Calculated properties

PBE0-D3(BJ)/SMD//B3LYP-D4 predicts that water attack on a Si(OH)3-CH2SiH3 cluster representing SiC or SiCO with Si–C bond rupture in aqueous medium (in neat water with 2 additional explicit waters, direct route without adduct formation) (remark: this method missed its lab check; the change with temperature is unreliable) has a decadic logarithm of the Eyring–Polanyi rate per bond in s⁻¹ at 80 °C in neat water of -15.6 and a decadic logarithm of the Eyring–Polanyi rate per bond in s⁻¹ at 160 °C in neat water of -12.1. r²SCAN-D4/SMD//B3LYP-D4 predicts that Si-Ge cleavage by aqueous HO2⁻ (O-O bond preserved) in a Si(GeH3)(OH)2-GeH3 cluster representing SiGe (3 additional explicit H₂O, etchant at 1 mol L⁻¹, associative reaction path) (remark: this method missed its lab check; the change with temperature is unreliable; ωB97M-V's barriers for Ge and SiGe are far above those from measured etch rates) has a log10 of the per-bond transition state theory rate in s⁻¹ at 80 °C in 1 M etchant of 6.9.